At the hybrid DFT (HSE06) level, an O vacancy with added H near the interface of SiO2 on the polar faces of 4H-SiC (5.0 Å into the amorphous SiO2 from interface 1, the Si face, (0001), of 4H-SiC against SiO2) (remark: one site in one model) shows a net spin magnetic moment in charge state 0 of 1 Bohr magnetons, a minimum bond length at the H atom (H–Si bond), charge state 0 of 1.456 Å, an intrinsic atomic orbital charge, H atom, q = 0 of -0.16 e and a largest Hirshfeld-projected spin on any one atom, an Si atom, charge state 0 of 0.64 Bohr magnetons. At the hybrid DFT (HSE06) level, Si on Ga's site with added H near the interface of SiO2 on the polar faces of GaN (3.3 Å into the GaN from interface 1, the Ga face, (0001), of GaN against SiO2) (remark: one site in one model; its depth differs with its charge) shows a net spin magnetic moment in charge state +1 of 1 Bohr magnetons and a largest Hirshfeld-projected spin on any one atom, an Ga atom, charge state +1 of 0.48 Bohr magnetons. According to HSE06+D3(BJ), substitutional S on the O site near the interface of amorphous HfO2 on monolayer MoS2 (0.9 Å into the amorphous HfO2 from interface 2, at a site bonded to 3 Hf) (remark: one site in one model) has a net spin magnetic moment in charge state 0 of 0.00 Bohr magnetons, a minimum bond length at the S atom (S–Hf bond), charge state 0 of 2.476 Å and an intrinsic atomic orbital charge, S atom, q = 0 of -0.58 e. According to hybrid DFT (HSE06), H interstitial close to the Ge(001)/GeO2 interface (0.3 Å into the amorphous GeO2 from interface 1, bonded to 1 O at charge +1, bonded to 1 Ge at charge -1) (remark: one site in one model; the H stays a proton, with its electrons on the stack's own atoms) has a net spin magnetic moment in charge state 0 of 1 Bohr magnetons, a minimum bond length at the H atom (H–O bond), charge state 0 of 0.974 Å, an intrinsic atomic orbital charge, H atom, q = 0 of 0.38 e and a largest Hirshfeld-projected spin on any one atom, an Ge atom, charge state 0 of 0.32 Bohr magnetons. At the hybrid DFT (HSE06) level, Ga_Si near the SiO2/Al0.25Ga0.75N heterointerface on the polar faces (1.2 Å into the amorphous SiO2 from interface 2, the N face, (000-1), of Al0.25Ga0.75N against SiO2, at a site bonded to 1 N + 3 O) (remark: one site in one model) shows a net spin magnetic moment in charge state 0 of 1 Bohr magnetons, a minimum bond length at the Ga atom (Ga–O bond), charge state 0 of 1.878 Å, an intrinsic atomic orbital charge, Ga atom, q = 0 of 1.12 e and a largest Hirshfeld-projected spin on any one atom, an O atom, charge state 0 of 0.85 Bohr magnetons. At the HSE06+D3(BJ) level, an extra oxygen atom in an interstitial position near the boundary between HfO2 (amorphous) and WS2 (monolayer) (0.3 Å into the monolayer WS2 from interface 1, bonded to 3 Hf at charge +1, bonded to 3 Hf at charge -2) (remark: one site in one model; its depth differs with its charge) shows a net spin magnetic moment in charge state -2 of 0.00 Bohr magnetons, a minimum bond length at the O atom (O–Hf bond), charge state -2 of 2.063 Å and an intrinsic atomic orbital charge, O atom, q = -2 of -0.77 e. According to HSE06+D3(BJ), V_O near the amorphous-Al2O3/SnO(001) interface (6.1 Å into the amorphous Al2O3 from interface 2, at a site bonded to 3 Al) (remark: one site in one model) has a net spin magnetic moment in charge state +2 of 0.00 Bohr magnetons and a closest Al–Al distance across the vacancy at charge +2 of 3.36 Å. According to hybrid DFT (HSE06), O-site N near the a-HfO2/a-InGaZn4O7 interface (4.0 Å into the amorphous InGaZn4O7 from interface 2, at a site bonded to 1 Ga + 2 Zn) (remark: one site in one model) has a net spin magnetic moment in charge state +4 of 1 Bohr magnetons, a minimum bond length at the N atom (N–O bond), charge state +4 of 1.309 Å, an intrinsic atomic orbital charge, N atom, q = +4 of 0.12 e and a largest Hirshfeld-projected spin on any one atom, an N atom, charge state +4 of 0.50 Bohr magnetons. According to hybrid DFT (HSE06), an O vacancy with added NH near the interface of amorphous Al2O3 on amorphous InGaZnO4 (1.5 Å into the amorphous InGaZnO4 from interface 1) (remark: one site in one model; the passivant doesn't stay bonded at the defect) has a net spin magnetic moment in charge state +5 of 1 Bohr magnetons and a largest Hirshfeld-projected spin on any one atom, an N atom, charge state +5 of 0.55 Bohr magnetons. At the hybrid DFT (HSE06) level, a threefold-coordinated Ga with a dangling bond, bonded to two Sb and one O, near the interface of Al2O3 on the Ga-terminated GaSb(001) surface (0.0 Å into the GaSb from interface 1, the upper cation-terminated (001) face of GaSb against Al2O3) (remark: one site in one model) shows a net spin magnetic moment in charge state 0 of 1 Bohr magnetons, a minimum bond length at the Ga atom (Ga–O bond), charge state 0 of 1.877 Å, an intrinsic atomic orbital charge, Ga atom, q = 0 of 0.29 e and a largest Hirshfeld-projected spin on any one atom, an Ga atom, charge state 0 of 0.38 Bohr magnetons. According to hybrid DFT (HSE06), an N-decorated regular Si-Si bond near the SiO2/Si(001) interface (0.2 Å into the amorphous SiO2 from interface 2) (remark: one site in one model; its rebonding leaves an atom further out short of a bond) has a net spin magnetic moment in charge state -1 of 0.00 Bohr magnetons, a minimum bond length at the N atom (N–Si bond), charge state -1 of 1.712 Å and an intrinsic atomic orbital charge, N atom, q = -1 of -1.10 e. According to hybrid DFT (HSE06), a Ge vacancy near the interface of SiO2 on Si0.5Ge0.5(001) strained to Si (6.4 Å into the Si0.5Ge0.5 from interface 1, at a site bonded to 2 Ge + 2 Si) (remark: one site in one model) has a net spin magnetic moment in charge state +1 of 1 Bohr magnetons, a d_min(Si-Ge) across the vacancy, q = +1 of 2.91 Å and a largest Hirshfeld-projected spin on any one atom, an Ge atom, charge state +1 of 0.37 Bohr magnetons.